Computed values

Calculations on Al2Y2La in Cmmm with r²SCAN yield a calculated density of 4.45 g cm⁻³ and a cohesive energy of the solid of 4.18 eV per atom. Calculations on TiK2Se3 in C2/c with r²SCAN+rVV10 yield a heat of formation of -1.45 eV per atom. With r²SCAN+rVV10, we obtain for HfSeI2 in Pnma a calculated density of 6.14 g cm⁻³, a decomposition energy ΔE_d (compound minus competing phases) of 15 meV/atom and a cohesive energy of the solid of 4.28 eV per atom. Calculations on Pd2CaGe2 in I4/mmm (wavelength: 633, thickness: 10) with GGA-PBEsol yield a CIELAB chroma C*_ab of 15, an integrated solar absorptance A_sol of an optically flat surface of 39 %, a light transmittance τ_v of a layer of thickness 10 nm under daylight illumination of 49 %, a width of the photon-energy interval showing hyperbolic behaviour of 0.00 eV and a polarization-dependent reflectance difference (633 nm) of 19 points. Calculations on Mg5Ca7Te4O24 in P1 with r²SCAN yield a calculated density of 4.67 g cm⁻³, a decomposition energy ΔE_d (compound minus competing phases) of 17 meV/atom and a cohesive energy of the solid of 5.02 eV per atom. Calculations on RhO2H in Pmn2_1 with r²SCAN yield a r2SCAN high-frequency relative permittivity of 8.99. With time-dependent LDA, we obtain for MgS2 in Pnnm a main EELS peak energy (TDDFT) of 19.0 eV. Calculations on cubic perovskite SnCsF3 with r²SCAN+rVV10 yield a heat of formation of -2.62 eV per atom. With HSE, we obtain for K5H(CN2)2 in P4/ncc a calculated E_g^dir of 5.15 eV. Calculations on PrPbCl5 in P-6m2 with r²SCAN+rVV10 (remark: 4f moments left out) yield a net spin moment of 0.00 μB per atom. Calculations on Co12CeB6 in R-3m with PBEsol, quasi-harmonic to first order yield a PBEsol coefficient of linear thermal expansion (CLTE) at 300 K, averaged over the three axes of 6.9 ppm/°C, a DFT-PBEsol average linear TEC in the range 300–1000 K of 8.1 ppm/°C, an average Grüneisen parameter at 300 K (PBEsol) of 1.35 and an isochoric thermal pressure coefficient at 300 K calculated with the PBEsol functional of 4.78 MPa/K. With HSE, we obtain for Al2ZnGeO6 in R3 a calculated E_g^dir of 5.80 eV. Calculations on CsGeIBr2 in Amm2 with HSE yield a calculated E_g^dir of 1.15 eV. With r²SCAN+rVV10, we obtain for Bi5F in I-4m2 a net spin moment of 0.00 μB per atom. With r²SCAN+rVV10, we obtain for BaNa2P2 in I4/mmm a calculated density of 3.34 g cm⁻³ and a cohesive energy of the solid of 3.10 eV per atom. With DFT-LDA, we obtain for PtPdGe2Se2 in P2_1 a heat of formation of -0.53 eV per atom.